Calculated properties

1. orthorhombic ScPtP (Pnma, No. 62): r2SCAN net magnetic moment μ 0.00 μ_B/atom
2. triclinic NiVO$_{3}$ (P$\bar{1}$, No. 2): r2SCAN+U density ρ 5.32 g/cm3, decomposition energy ΔE$_{d}$ (compound minus competing phases) 14 meV per atom
3. tetragonal NaAlSnS$_{4}$ (I$\bar{4}$, No. 82): r2SCAN cell volume per atom 25.7 Å³/atom
4. orthorhombic Sr$_{2}$YH$_{7}$ (Imm2, No. 44): r2SCAN+rVV10, averaged at 300 K average effective mass of holes 0.31 mₑ
5. LiSbSiO5 (Cc): r2SCAN density ρ 4.24 g/cm3, decomposition energy ΔE$_{d}$ (compound minus competing phases) 2 meV per atom, cohesive energy per atom 5.16 eV/atom
6. YGe2 (Cmcm): r2SCAN heat of formation -0.66 eV/atom
7. NdRe6Si2 (I4/mmm): r2SCAN cell volume per atom 16.4 Å³/atom
8. tetragonal Cs$_{3}$PdH$_{4}$F (P4/mmm, No. 123): r2SCAN+rVV10 net magnetic moment μ 0.00 μ_B/atom
9. AlGeTe3 (R-3), temperature: 300, doping: 19: scattering in proportion to the density of states in r2SCAN with spin-orbit coupling n-type Seebeck coefficient S (10¹⁹ cm⁻³, 300 K, DOS-proportional scattering) -269 uV/K, Seebeck coefficient α at n$_{h}$ = 10¹⁹ cm⁻³ and T = 300 K with relaxation time τ ∝ 1/DOS 180 uV/K
10. cubic LiZrPtAl (F$\bar{4}$3m, No. 216): r2SCAN calculated minimum direct band gap 1.87 eV
11. Ir2TaGa (I4/mmm): r2SCAN net magnetic moment μ 0.00 μ_B/atom
12. cubic Hf$_{3}$InB (Pm$\bar{3}$m, No. 221): PBEsol cell volume per atom 18.9 Å³/atom